added carbon atom in amorphous WSi2, in one cell, at the most stable site, with nearby atoms Si 1.87, Si 1.93, Si 1.98, Si 1.99, Si 1.99 Å away, without zero-point energy by PBEsol on rescaled r²SCAN geometries (remark: not checked against measurements; a learned potential made the glass) → solution energy at the most stable site (per atom, from diamond) 0.71 eV
Cl-capped Ge(111) with Cl bonded 1:1 to the top-layer Ge atoms by HSE06 ΔSCF on r²SCAN+rVV10 geometries (remark: a 3p hole stands in for the 3d one) → germanium 3d5/2 ionisation energy (interior line, approx. 6 Å below the surface, relative to vacuum, calibrated against a single measured line) 35.56 eV
Cu substituting for Pd in amorphous Pd80Si20, mean over sites by r²SCAN (remark: a learned potential made the glass) → net atomic charge of Cu from Bader analysis 0.21 e, volume of the Bader basin of Cu 11.6 Å^3, magnetic moment of the copper atom, m(Cu) 0.0 μ_B, shortest Cu–X distance (X = any atom) 2.43 Å
the aqueous reaction H3PO4 + Zr(OH)3(OSi(OH)3) → Si(OH)3(OP(O)(OH)2) + Zr(OH)4, undissociated molecules at 1 mol/L in pure water, no explicit solvent by ωB97M-V/SMD//B3LYP-D4 (remark: checked against only a few measurements) → ΔG at 25 °C 20.1 kJ mol⁻¹, ΔE_rxn (electronic) 21.8 kJ mol⁻¹
RuH(PF3)2 on CsCl-structured RuSi(110), mixed Ru/Si termination by rev-vdW-DF2 → shortest Ru-Si distance (adsorbate Ru, surface Si) 2.32 Å, nearest-neighbour distance from adsorbate Ru to surface Ru 2.85 Å, shortest H-Ru distance (adsorbate H, surface Ru) 1.79 Å, largest Ru-P bond length inside the adsorbate 2.21 Å, largest F-P bond length inside the adsorbate 1.59 Å, Ru-H bond length of the adsorbed species 1.79 Å
bare Mo(110), reaction [C6H17N2Si]* + Mo(MeCp)(CO)2(NO) → [C6H17N2Si]Mo(MeCp)(CO)(NO)* + CO (Mo(MeCp)(CO)2(NO) = dicarbonyl(methylcyclopentadienyl)(nitrosyl)molybdenum) at a full inhibitor layer of bis(dimethylamino)dimethylsilane (bound by SiMe2(NMe2)2 → SiC6H17N2* + ½ H2; 2.0 per nm²), 1.54 nm² cell by optB88-vdW//r²SCAN+rVV10 (remark: not checked against measurements) → ΔE_rxn (separated reactants → adsorbed products) 0.83 eV
InGaZnO4 [P2/m], N on O's site, Ga and Zn ordered in rows, charge +1, spin 1, on the O site with 2 Ga and 2 Zn at a mean 1.99 Å, about Cs symmetry, nucleus: O with 2 Ga at 1.88 to 1.94 Å and 1 Zn at 2.05 Å, 2.83 Å from the atom with the most spin, mean of 2 alike by PBEsol on HSE06 geometries (remark: this charge is never the stable one; the sign means little, as η is near 1) → ¹⁷O nuclear quadrupole coupling e²Qq/h 3.28 MHz
free-standing (001) slab of polar orthorhombic (Pca21) Hf0.5Zr0.5O2 with 6 cation layers, polar axis c, Hf and Zr in alternate planes, with 1 NH3 taken up on each face per 26 Å² cell, faces named by its polarization as cut by r²SCAN+rVV10 (remark: not checked against measurements; the film left that phase as it relaxed, and what it became depends on the search; sensitive to the arrangement of H; the k-mesh can miss a band edge) → ionization energy at the positive polar face 5.42 eV, E_vac − E_VBM at the negative polar surface 5.40 eV, electron affinity (positive polarization face) 1.52 eV, χ (P⁻ surface) 1.50 eV, computed band-gap energy (counting any surface states) 3.91 eV
O_i in a-In-Ga-Zn-O (In:Ga:Zn = 1:1:2), at a site where it rests at charge 0 as a peroxide ion, with O bonded to Ga at 1.89 Å, Ga at 1.97 Å, and O bonded to Zn at 2.10 Å, In at 2.14 Å by r²SCAN (remark: a learned potential made the glass; not checked against measurements, and a related check on crystals missed; a single hole may be bound too weakly; one site in one model) → (0/-1) level's depth below the conduction band minimum 0.73 eV, (0/-1) level relative to the valence band maximum 0.67 eV
bare TiN(100) versus amorphous SiO2 with 4.1 OH per nm², initial uptake of ZrCl4 after the inhibitor (dimethylamino)trimethylsilane (100 Pa; a layer with a one-molecule gap in each cell wherever it stays), precursor at 10 Pa by transition-state theory on optB88-vdW//r²SCAN+rVV10 (no better than guessing on published processes) (remark: r2SCAN+rVV10 missed its lab check on sticking probabilities; first steps on ideal surfaces, not a film's selectivity; one patch of a glass that a learned potential made; the slab has a lower form; this approach missed its lab check on selectivity; uptake on SiO2 may be too high; uptake on TiN(100) may be too high) → decimal log of the ratio of uptake rates on TiN(100) and on SiO2 at 150 °C 0.2, decimal log of the ratio of uptake rates on TiN(100) and on SiO2 at 250 °C 0.7
dissociative ionization of gas-phase SiHFCl by electron impact to give SiHCl⁺ + F + 2e⁻ by PBE0-D3(BJ)//ωB97X-D3(BJ) (remark: not checked against measurements) → thermodynamic energy threshold E_thr at 0 K 14.14 eV
isolated neutral Fe–Lu atom pair, lowest electronic state found, head-on collision, by centre-of-mass energy by scalar-relativistic LDA (remark: not checked against measurements) → classical turning point at 1000 eV 0.628 Å, classical turning point at 3000 eV 0.4557 Å
unsupported w-AlN(0001) film (P6_3mc, 6 cation layers), 2×2 cell, with 2 × (F⁻ added on the positive face and H⁺ added on the negative face) per 33 Å² cell by one-shot HSE06 on r²SCAN+rVV10 orbitals and geometries (remark: this method missed its lab check; sensitive to the arrangement of H; the k-mesh can miss a band edge) → bulk-based ionization potential (IP) of the positive polar face 8.42 eV, bulk-based ionization potential (IP) of the negative polar face 7.91 eV
TiO2 in the rutile structure with Al on 2 of the Ti sites and F on 2 of the O sites in 8 formula units, lowest arrangement found, stress-free, space group Cm, the ideal rutile cell's axes a ≤ b, single domain at 0 K and fixed strain by r²SCAN+rVV10 with PBEsol's Born charges and ε∞ (remark: this method missed its lab check; undoped rutile TiO2 comes out much too soft) → minimum principal static relative permittivity 34.5, intermediate principal static dielectric constant 48.6, largest principal component of the total (electronic + ionic) static dielectric tensor 65.6
HF2⁻ attack on a SiHF2-GeH3 cluster representing SiGe with Si–Ge bond rupture in aqueous medium, 3 further explicit waters, etchant at 1 mol/L, associative path by ωB97M-V/C-PCM//B3LYP-D4 (remark: this method missed its lab check; the change with temperature is unreliable; ωB97M-V's barriers for Ge and SiGe are far above those from measured etch rates) → base-10 logarithm of the per-bond Eyring rate in s⁻¹ at 80 °C and an etchant concentration of 1 mol L⁻¹ 5.4
the reaction Co(EtCp)2(g) + 2 Al(CH3)2Cl(g) + 11/2 H2(g) → CoAl(s) + Al(CH3)Cl2(g) + 7 C2H4(g) + 2 CH3(g) + CH4(g) by rev-vdW-DF2 (remark: this method missed its lab check, putting depositions too far uphill) → electronic reaction energy ΔE_r 3.83 eV, ΔG_rxn (200 °C, each gas at 1 bar) 1.86 eV, ΔG_rxn (300 °C, each gas at 1 bar) 1.37 eV, ΔG_rxn (400 °C, each gas at 1 bar) 0.90 eV
gas-phase dissociative ionization e⁻ + TaCl3(NMe2) → TaCl3 + NMe2⁺ + 2 e⁻ by B2GP-PLYP-D3(BJ)//ωB97X-D3(BJ) (remark: not checked against measurements; a ground state's spin is unsure; the ion is taken intact, though it has a lower isomer) → thermodynamic energy threshold E_thr at 0 K 12.76 eV
C [Fd-3m], Y on C's site, in its lowest form at each charge by r²SCAN → lowest eigenvalue of the elastic dipole tensor in charge state 0 (positive for lattice expansion) 34.8 eV, intermediate eigenvalue of the elastic dipole tensor in charge state 0 (positive for lattice expansion) 47.3 eV, maximum eigenvalue of the elastic dipole tensor P_ij for q = 0 (positive = expansive) 64.8 eV
rutile TiO2 with 4 Ti replaced by Ce in a supercell of 8 formula units, one quasi-random cell, stress-free, space group P1 by r²SCAN+rVV10 (remark: not checked against measurements; the rutile cell is partly reconstructed) → computed band-gap energy 1.84 eV
W-substitutional La in freestanding ML 2H-WS2 by HSE06 (remark: such sites, shapes and spins missed their lab check) → total spin magnetization for charge state -2 1 μ_B, nearest-neighbour La–S distance in charge state -2 2.70 Å, net Bader charge of La in the -2 charge state 1.58 e
amorphous oxide of In and Zn in the atomic ratio 1:1, O atom (bonded to 3 In and 1 Zn; 3.03 Å from the defect) at an O vacancy holding one H (charge -1; as H on metal; the missing O was bonded to 3 In and 1 Zn; nearest metals In at 1.7 Å, In at 2.3 Å, In at 2.5 Å, In at 2.5 Å and Zn at 3.5 Å) by r²SCAN (remark: not checked against measurements; a learned potential made the glass; it may ionize in a larger cell; metals trap two of the electrons, and in HSE06 such forms are almost never as stable as charge +1; without the cell's charged background, about 0.2 eV higher per unit of positive charge; with the core hole its sign may differ) → initial-state contribution to the O 1s binding energy shift from the average over O atoms in the defect-free film -0.29 eV, O 1s binding energy shift in the initial-state approximation, relative to the same atom without the defect -0.60 eV
θ-Al2O3 [C2/m], V_Al-V_O, charge -2, spin 1/2, on the Al site with 4 O at a mean 1.77 Å and the O site with 3 Al at a mean 1.83 Å, about Cs symmetry, nucleus: Al with 5 O at 1.85 to 1.99 Å, with the most spin, mean of 2 alike by HSE06 (remark: the isotropic part lacks core polarization) → ²⁷Al isotropic hyperfine coupling constant 316 MHz, axial hyperfine coupling constant b of ²⁷Al with A∥ = a + 2b 18.9 MHz
amorphous oxide with a metal composition of In:Ga:Zn = 2:1:1, Zn atom (bonded to 4 O; 3.10 Å from the defect) at interstitial H (charge -1; as H on metal; nearest metals In at 1.8 Å, Zn at 2.0 Å, In at 2.8 Å, In at 2.9 Å and Ga at 2.9 Å) by r²SCAN (remark: such values missed their lab check; a learned potential made the glass; usually not the lowest form at this charge) → QCC C_Q for Zn-67 14.4 MHz, asymmetry parameter η of the electric field gradient tensor 0.50
3C-GaP, Sb_Ga center, charge +2, no free-carrier scattering, 1e20 defects/cm³ by HSE06 (partly with r²SCAN force constants) + T-matrix and Boltzmann transport (remark: the same calculation in r2SCAN missed its lab check on dopants that give free carriers) → lattice thermal conductivity at 300 K with defect scattering from the mass difference only 60.6 W m-1 K-1
magnesium interstitial in hydrogenated silicon nitride glass (SiN:H), 20 at.% hydrogen, Fermi level at mid-gap by r²SCAN+rVV10 on r²SCAN geometries (remark: not checked against measurements; the glass is a bond-switching model; no lower charge was tried; the guest binds to a flaw of the glass in some cells) → energetically favoured charge state 0.00 e
Pd_Pt in free-standing monolayer 1T-PtSe2 by HSE06 (remark: a hybrid suits the metal reservoir poorly; a lower bound, as the guest's own compounds aren't counted; not checked against measurements) → defect formation energy in the neutral charge state, Pt-rich limit, bulk fcc Pd as the Pd reservoir 0.63 eV, defect formation energy in the neutral charge state, Se-rich limit, bulk fcc Pd as the Pd reservoir -0.93 eV
NiF2(110), reaction Ni* + 2 F* + SiCl4(g) → Ni vacancy + NiFCl(g) + SiFCl3(g) at a top Ni atom (originally bonded to 5 F), 1.20 nm² cell by HSE06-D3(BJ)//r²SCAN+rVV10 (remark: r2SCAN+rVV10 missed its lab check on which materials etch) → overall energy of reaction per atom etched 4.14 eV
ZnCl2(100) (δ polymorph), reaction Zn(NMe3)* + NMe3(g) → Zn(NMe3)2* at a top Zn atom (originally bonded to 4 Cl), 1.82 nm² cell by r²SCAN+rVV10 (remark: not checked against measurements; a state may be metastable; includes a rearrangement of the surface) → energy of reaction for ligand uptake -0.33 eV
tetragonal intermetallic ZrNi2Al5 [I4/mmm] by r²SCAN (remark: not checked against measurements) → Sharvin conductance per unit area through the (001) plane 0.300 ×10¹⁵ S/m², Sharvin conductance per unit area through the (100) plane 0.514 ×10¹⁵ S/m², Sharvin conductance per unit area through the (110) plane 0.520 ×10¹⁵ S/m², Sharvin conductance per unit area through the (101) plane 0.501 ×10¹⁵ S/m², Sharvin conductance per unit area through the (111) plane 0.513 ×10¹⁵ S/m², direction-averaged specific Sharvin conductance 0.449 ×10¹⁵ S/m²
reactant complex of the gas-phase ligand exchange Ru(EtCp)(dmpd) + Al(CH3)3 → Ru(EtCp)(CH3) + Al(dmpd)(CH3)2, singlet; dmpd: 2,4-dimethylpentadienyl by PBE0-D3(BJ)//ωB97X-D3(BJ) (remark: not checked against measurements) → ΔH(298 K) relative to separated reactants -50.1 kJ mol⁻¹
surface step AlH3* + ScBr3* → AlH3Br* + ScBr2* on the Al/Sc-terminated (111) face of Al3Sc by harmonic transition-state theory on RPBE//rev-vdW-DF2 (remark: the saddle is only one stage's, and another may be higher; DFT didn't follow the whole path) → log10 of the site-normalized forward rate constant in s⁻¹ at unit coverages, 200 °C 2.4, log10 of the site-normalized forward rate constant in s⁻¹ at unit coverages, 300 °C 4.4, log10 of the site-normalized forward rate constant in s⁻¹ at unit coverages, 400 °C 5.8
the gas-phase dissociative electron attachment e⁻ + MoHCl → MoCl⁻ + H by CCSD(T)//ωB97X-D3(BJ) (remark: not checked against measurements; a ground state's spin is unsure) → thermodynamic energy threshold E_thr at 0 K 1.22 eV